First-principles data

1. Ca2GeO4 [Pnma], P at an interstitial site: the study of a defect (r2SCAN, against HSE06's band edges) defect's formation energy in mid-gap, under the growth that favours it 5.11 eV, interstitial's formation energy in mid-gap, from its element 2.75 eV
2. Cu2ZnSiTeSe3 [Cm], substitutional Ag on the Cu site: the study of a defect (r2SCAN, against HSE06's band edges) defect's formation energy in mid-gap, under the growth that favours it 0.37 eV
3. paratellurite (TeO2), substitutional Ga on the Te site: the study of a defect (r2SCAN, against HSE06's band edges) defect's formation energy in mid-gap, under the growth that favours it 1.38 eV
4. ZrSnO4 [Cmmm], Pb on Sn's site: the study of a defect (r2SCAN, against HSE06's band edges, with one trapped carrier's self-interaction removed) defect's formation energy in mid-gap, under the growth that favours it 0.85 eV